Simulation summary

CoZnTe2 (P3m1, trigonal), ε_biax = +0.75% in the (11-20) plane by PBE => strain along the (11-20) plane normal -0.689 %
In2AlN2As (P3m1) by r²SCAN => atomic volume 17.7 Å3/atom
NbC (F-43m, cubic) by LDA => elastic modulus C44 69.50 GPa
Sn2Sb2Se5 (Cm, monoclinic) by AM05 => formation energy from the elements -0.31 eV/atom [lab value: Sn2Sb2Se5 (phase not stated): formation enthalpy = -338.6 kJ/mol, or -0.3899 eV/atom (298 K, EMF)]